Computed values

Crystal, Symmetry, Method, Remark, Result
LaEuPo2, No. 123, PBEsol, -, elastic constant C12 53.56 GPa; elastic constant C13 7.28 GPa; elastic constant C33 123.6 GPa; elastic constant C44 11.38 GPa; largest spin moment on one atom 6.885 μB; Poisson's ratio (Hill average) 0.282
MnRhPtAl, F-43m, PBEsol, without LO-TO splitting, highest zone-center phonon frequency 288 cm-1
Mg2YNi2, No. 139, PET-OMat-S (machine-learned potential), -, bulk modulus 71 GPa
BaLaRuO4, I4mm, MGGAC, -, net magnetic moment 0.14 μB/atom